Simulation summary

V_Ge in germanium(II) sulfide [P21/m] was studied in r²SCAN+rVV10 with HSE06 band edges (remark: The perfect crystal gains by a distortion that a defect or a carrier set off in another calculation, so it is probably unstable at 0 K, and these numbers are for the undistorted form), where its transition level above valence band (0/-1) equals 0.01 eV, its transition level below conduction band (0/-1) equals 0.46 eV, its transition level above valence band (-1/-2) equals 0.03 eV and its transition level below conduction band (-1/-2) equals 0.44 eV. Within r²SCAN+rVV10, the (0001) surface plane of CaMg2Sb2 [P-3m1] (Mg-terminated, with Sb beneath, from the bulk band edges) is found to have an ionization energy of 3.8 eV. Within hybrid DFT (HSE06), Zr_Cu in Cu4S16Zr7 [R3m] (at (0, 0, 0.29), Wyckoff 3a) (remark: further charges may be stable) is found to have a transition level above valence band (+3/+2) of 1.02 eV, a transition level below conduction band (+3/+2) of 0.07 eV, a transition level above valence band (+2/+1) of 1.06 eV, a transition level below conduction band (+2/+1) of 0.03 eV, a transition level above valence band (+1/0) of 1.09 eV and a transition level below conduction band (+1/0) of 0.00 eV. The (111) surface plane of L12 NiPt3 (NiPt3-terminated, with NiPt3 beneath) was studied in DFT (r2SCAN), where its outer atoms move out from slab middle (Ni) equals -0.03 Å and its outer atoms move out from slab middle (Pt) equals 0.00 Å. H_i in low-temperature monoclinic barium bismuth oxide [P21/c] (in the growth environment that most promotes this defect) was studied in r²SCAN with HSE06 band edges (remark: further charges may be stable), where its formation energy with Fermi level in mid gap equals 0.70 eV. Within r²SCAN+rVV10 with HSE06 band edges, V_Sb in Al2InSb3 [Cc] (at (0.13, 0.09, 0.39), Wyckoff 4a) is found to have a transition level above valence band (-2/-3) of 1.26 eV and a transition level below conduction band (-2/-3) of 0.35 eV. Within r²SCAN+rVV10 with HSE06 band edges, Mg_Al in ordered In0.5Al0.5Sb [I-42d] (in the growth environment that most promotes this defect) is found to have a formation energy with Fermi level at valence band top (charge 0) of 0.85 eV and a formation energy with Fermi level at valence band top (charge -1) of 0.88 eV. Within r²SCAN+rVV10, the (0001) surface plane of As3HSr5 [P63/mcm] (terminated by half a layer of Sr2H, with Sr3As3 beneath) is found to have a tensile surface stress averaged over directions of -0.1 N/m. Within r²SCAN+rVV10, a neutral Cs vacancy in CsSn2Cl5 [I4/mcm] (Cs-rich) is found to have a formation energy of 5.5 eV. Within DFT (r2SCAN), a neutral Sc vacancy in zircon-type ScVO4 [I41/amd] (Sc-rich) is found to have a formation energy of 15.1 eV. The (111) surface plane of CuMgO4V [Cmcm] (terminated by half a layer of MgO2, with Cu beneath) was studied in DFT (r2SCAN), where its outer atoms move out from slab middle (O) equals 0.14 Å and its outer atoms move out from slab middle (Mg) equals -0.82 Å. Within DFT (r2SCAN), the (001) surface of Ca2Cu5Al5 [Pmmm] (ending in CaAl over Cu) is found to have a work function of 3.5 eV.